r²SCAN predicts that CaYS2 (R-3m) has a N(E) within ~0.4 eV of EF of 0.331 states/eV per atom.

HSE predicts that the (112̄0) facet of Al₂NP (R3m) (8.7 Å thick film) has a valence band maximum below the vacuum level of 5.44 eV.

r2SCAN+D3(BJ) gives Na2SVO4F3 (P-1) a maximum spin magnetic moment on a single atom of 1.628 μ_B.

GGA-PBEsol predicts that ZnCdSn2O6 (R3) has an electron band mass of 0.16 m_0.

r²SCAN predicts that the (100) facet of CaPd₂GeSi (I4mm) (6.3 Å thick film) has a work function φ of 3.91 eV.

GGA-PBEsol predicts that nickel incorporated on the zinc sublattice (site 3 of 3) in Ca₂PdZn₄Si₃ (P4̄m2) (sublattice concentration 1/12) (remark: doubtful: it relaxed to a cell whose proportions differ from the given one's by over 8%) has a substitution energy E_sub of -0.04 eV.

HSE12s predicts that the (010) facet of MgVO₃ (Cmcm) (5.1 Å thick film) has a magnetic moment per atom of 0.20 μ_B/atom.

DFT-LDA gives a neutral Te vacancy (site 1 of 4) in Sn2Ge3SeTe4 (Cm) (30-atom cell, from the pure elements) an E_f of 2.63 eV.

HSE predicts that the (101̄0) facet of LaPt₂Ga (P6₃/mmc) (15.2 Å thick film) (remark: doubtful: it includes the strain energy of another functional's geometry) has a surface formation energy of 1.60 J/m2.

r2SCAN+rVV10 predicts that InGaSSe2 (R3m) has a computed band-gap energy of 0.96 eV.

HSE gives K2RuCl4Br2 (I4/mmm) a computed band-gap energy of 0.00 eV.

r2SCAN+SOC gives tantalum incorporated on the niobium sublattice (site 2 of 2) in Ca₂Nb₃O₈ (C2/m) (sublattice concentration 1/6) (remark: doubtful: it includes the strain energy of another functional's geometry) a substitution energy E_sub of -0.44 eV.

r2SCAN+rVV10 predicts that the (11-20) surface of Rh3NiGa2 (P-3m1) (6.3 Å film) has a work function φ of 4.80 eV.

r²SCAN gives the (010) facet of In₃Se₂S₂ (C2/m) (3.9 Å thick film) an average nearest-neighbour interatomic distance of 2.534 Å, an extent of the slab's atomic coordinates along the surface normal of 2.759 Å and a shortest interatomic contact of 2.502 Å.

r²SCAN predicts that the (110) facet of Sc₄ZrAg₅ (P4/mmm) (9.5 Å thick film) has a surface formation energy of 1.24 J/m2.

HSE gives the (010) facet of Cs₂AgCl₇ (I4/mmm) (15.1 Å thick film) an average nearest-neighbour interatomic distance of 2.576 Å, an extent of the slab's atomic coordinates along the surface normal of 15.00 Å and a shortest interatomic contact of 2.266 Å.

r²SCAN predicts that Co₃Ge₄ (C2/m) has a Ge–neighbour distance averaged over the 5 closest atoms of 2.418 Å.

SCAN+rVV10 gives a neutral bismuth vacancy in BaCaBiBr (R3̄m) (cell size N_atoms = 32) (remark: doubtful) a computed largest energy gap near the Fermi level of 0.552 eV.

PBEsol+SOC predicts that a two-dimensional (2D) nanosheet of Sn₂NiF₆ (P3̄) (1 layer thick) has a maximum spin magnetic moment on a single atom of 1.648 μ_B and a maximum absolute local orbital moment of 0.176 μ_B.

DFT-LDA gives the (100) facet of ordered Sn₀.₅Ge₀.₅S₀.₅Se₀.₅ (Pmmn) (8.0 Å thick film) (remark: doubtful: it includes the strain energy of another functional's geometry) a surface formation energy of 0.47 J/m2.

r²SCAN gives Zr₂AgZn₆ (P6/mmm) a mean atomic volume of 16.5 Å³ per atom.

GGA-PBEsol predicts that a neutral antimony vacancy in Ca₂Pd₃Sb₂ (C2/m) (cell size N_atoms = 28) has a N(E) within ~0.4 eV of EF of 0.432 states/eV per atom.

evGW0@r2SCAN predicts that selenium incorporated on the sulfur sublattice (site 2 of 3) in As₂S₅ (C2/c) (doped with 5% selenium) has a computed largest energy gap near the Fermi level of 2.380 eV and a computed gap between the highest occupied and lowest unoccupied levels of 2.380 eV. As measured, undoped As2S5 (amorphous) has an optical gap of 2.2 eV (optical absorption edge).

r²SCAN gives the (110) facet of MgY₃Pd₂CuAl₂ (Amm2) (3.8 Å thick film) a surface formation energy of 1.42 J/m2.